Computed values

hybrid DFT (HSE06) predicts that the (101) ordered Zr₀.₈Ti₀.₂Zn surface (space group P4/mmm) (12.7 Å film) (remark: doubtful) has an electron work function of 3.78 eV.

hybrid DFT (HSE06) gives a neutral Ga-on-Y antisite in Y2Ir4GaGe3 (space group P-4m2) (30-atom cell, from the pure elements) (remark: doubtful: it includes the strain energy of another functional's geometry) a formation energy of 3.64 eV.

DFT (LDA) predicts that intermetallic Ir₂RhPt₁₂ (space group I4/m) (remark: doubtful: it includes the strain energy of another functional's geometry) has a ΔH_mix relative to RhPt₄ (I4/m) and IrPt₄ (I4/m) of -1.341 meV per atom.

r2SCAN+D3(BJ) gives the (11-20) CaAlAsO surface (space group P6₃mc) (5.8 Å film) a calculated band gap Eg of 2.02 eV.

DFT (r2SCAN) predicts that ZnCdGaNO2 (space group P21) has a ΔHf of -1.17 eV/atom.

DFT-PBEsol gives an Ag atom occupying a Mg lattice site (AgMg) in magnesium carbide MgC₂ (space group P4₂/mnm) (1 in 16) a substitution energy of 3.51 eV.

optB88-vdW gives an In atom occupying a Bi lattice site (InBi) in a sheet of palladium bismuth selenide Pd₅BiSe₂ (1 in 4) an electron work function of 4.86 eV.

DFT-PBEsol predicts that intermetallic Hf₂NbGa (space group P4/mmm) has a minimum optical phonon frequency ω_min at the Γ point (imaginary modes negative) of 102.7 cm⁻¹.

PET-OMat-S (machine-learned potential) gives a neutral S vacancy (6-fold site) in AgInS2 (space group R3m) (28-atom cell, from the pure elements) a formation energy of 1.39 eV.

WC predicts that the (101) surface of VPt4 (space group I4/m) (9.8 Å film) (remark: doubtful: it includes the strain energy of another functional's geometry) has a specific surface energy of 2.76 J m-2.

DFT (r2SCAN) predicts that the (010) Ba₂HfOS₃ surface (space group Immm) (12.4 Å film) has a valence band maximum below the vacuum level of 4.32 eV.

HISS predicts that the (110) intermetallic Ti₅Ni₃ surface (space group P4/mmm) (10.5 Å film) has a calculated band gap Eg of 0.00 eV.

DFT (LDA) gives the (110) intermetallic Co₃PtNi₂ surface (space group C2/m) (9.7 Å film) a DOS near EF (about ±0.2 eV) of 1.464 states/eV per atom, a spin polarization near the Fermi level of -73.29 % and a largest on-site spin moment of 1.987 Bohr magnetons.

DFT (LDA) predicts that a neutral vacancy on the Ge sublattice (VGe) (site 3 of 7) in ordered Sn₀.₄₃₇₅Ge₀.₄₃₇₅Si₀.₁₂₅ (space group P3m1) (48-atom cell) (remark: doubtful) has a total spin moment per cell of 0.473 Bohr magnetons and a largest on-site spin moment of 0.121 Bohr magnetons.

WC predicts that a neutral Ni vacancy in CaNi2Ga (space group P63/mmc) (32-atom cell, from the pure elements) (remark: doubtful: it includes the strain energy of another functional's geometry) has a formation energy of 0.75 eV.

DFT (LDA) gives a neutral vacancy on the S sublattice (VS) (next to 3 Zn) in a sheet of zinc indium sulfide ZnIn₂S₄ (28-atom cell, from the pure elements) (remark: doubtful) a formation energy of 2.20 eV.

DFT-PBEsol gives In substituting for Ag in AgAlO2 (space group Pna21) (1 in 8) a substitution energy of -0.89 eV.

DFT (LDA) gives the (110) intermetallic ScNbRuRh surface (space group F-43m) (8.9 Å film) an electron work function of 4.00 eV.

DFT (r2SCAN) gives intermetallic CaZn₂Sn₂ (space group P4/nmm) a lattice parameter along the a axis of 4.540 Å and a c-axis lattice parameter of 11.31 Å.

DFT (r2SCAN) predicts that neutral antisite Pt on the Si sublattice (PtSi) (5-fold site) in calcium platinum gallium silicide Ca₂Pt₄GaSi₃ (space group P-4m2) (40-atom cell) has a mean radial displacement of the defect's first coordination shell (positive outward) of 0.205 Å and a maximum host-atom displacement of 0.400 Å.

SG4 predicts that a Bi atom occupying a vanadium lattice site (Bi_V) in tantalum vanadium nitride Ta₄VN₅ (space group P-6m2) (1 in 4) has a DOS near EF (about ±0.4 eV) of 0.200 states/eV per atom.

DFT (r2SCAN) predicts that a Zn atom occupying an Au lattice site (ZnAu) in zirconium gold tin carbide Zr₄AuSnC₂ (space group P-6m2) (1 in 4) has a DOS near EF (about ±0.4 eV) of 0.492 states/eV per atom.

hybrid DFT (HSE06) predicts that neutral antisite Al on the Fe sublattice (AlFe) (14-fold site) in ordered Fe₅Ga₀.₅Al₂.₅ (space group C2) (32-atom cell) has a DOS near EF (about ±0.4 eV) of 0.324 states/eV per atom, a spin polarization near the Fermi level of -35.58 %, a total spin moment per cell of 47.09 Bohr magnetons and a largest on-site spin moment of 2.938 Bohr magnetons.

HISS gives Ag₂In₂GeO₆ (space group C2/m) an electron effective mass of 0.39 m₀.